When a sheet of WMoTeS3 is calculated with rSCAN (remark: doubtful: it includes the strain energy of another functional's geometry), the energy of mixing from WMoTe4 and WMoS4 as such sheets is -39.92 meV/atom.